First-principles data

compound, symmetry, system, theory, remark, minimum Xe ion energy to give the threshold recoil (for any lasting damage) [eV], minimum electron energy to give the threshold recoil (for any lasting damage) [keV]
SiO2, -, "recoiling Si atom, α-quartz structure, bonded to 4 O, 180-atom cell at 0 K, kicked about 3° off the line of one of its bonds, towards that neighbour, 3° from pointing at a bonded neighbour, 109° from the c axis, on a line that passes 0.1 Å from the O atom 1.6 Å ahead", r2SCAN molecular dynamics, this method missed its lab check in oxides; from the kinematics of one head-on collision with a free atom, 48.9, 284
ordered Si0.5Ge0.5, "F-43m, no. 216", "knocked-on silicon atom, 4-fold coordinated by Ge, 144 atoms in the cell, 0 K, knock-on direction ≈3° from [-1-1-1] and 68° from an outward bond vector, Ge atom 4.1 Å ahead and 2.1 Å off that line", r2SCAN molecular dynamics, not checked against measurements; from the kinematics of one head-on collision with a free atom, 16.4, 110